Calculated properties

formula; system; method; remark; result
the aqueous oxidation of the Si-Si bond of SiH2F-SiH3 (a cluster model of silicon) by ClO⁻; 3 further explicit waters, etchant at 1 mol/L, multistep oxidation; r2SCAN-D4/SMD//B3LYP-D4; "this method missed its lab check; no saddle was found, so a constrained structure stands in for it"; ΔG‡(TS1) vs. separated reactants (Si–O formation, 25 °C) 38.3 kJ/mol
the aqueous oxidation of the Ge-Ge bond of GeH(GeH3)(OH)-GeH3 (a cluster model of germanium) by H2O2 with HCl; 3 further explicit waters, etchant at 1 mol/L, its parts already together, multistep oxidation; ωB97M-V/C-PCM//B3LYP-D4; "this method missed its lab check; no saddle was found, so a constrained structure stands in for it"; ΔG‡(TS1) vs. separated reactants (Ge–O formation, 25 °C) 16.1 kJ/mol
the aqueous cleavage of the Hf-O bond of Hf(OH)3-OTi(OH)3 (a cluster model of doped or mixed HfO2) by HF with H3O⁺; 3 further explicit waters, etchant at 1 mol/L, its parts already together, a path on which the metal first binds the new group; ωB97M-V/SMD//B3LYP-D4; "this method missed its lab check; includes the metal's uptake of water; the metal may hold too few waters; forms with a further bridge, which can be much lower, were left out"; "ΔG‡(TS1) vs. separated reactants (Hf–F formation, 25 °C) -72.5 kJ/mol; ΔG of the first intermediate (bond unbroken, new non-aqua ligand on the metal) vs. separated reactants at 25 °C -152.0 kJ/mol; ΔG(IM2) relative to isolated reactants (bond unbroken, new metal-bound group other than H₂O, T = 25 °C) -134.5 kJ/mol; ΔG(separated reactants → Hf-O cleavage TS3) at 25 °C -81.6 kJ/mol"
aqueous cleavage of the Si-C bond of SiF3-CH2SiH3 (a cluster model of SiC or SiCO) by OH⁻ with N(CH3)4⁺; associative mechanism, 3 additional explicit waters, preformed etchant complex at 1 mol/L; ωB97M-V/SMD//B3LYP-D4; "this method missed its lab check; no saddle was found, so a constrained structure stands in for it"; relative Gibbs energy of TS1 (Si-O bond forming and H transfer, 25 °C, separated reactants taken as zero) 31.8 kJ/mol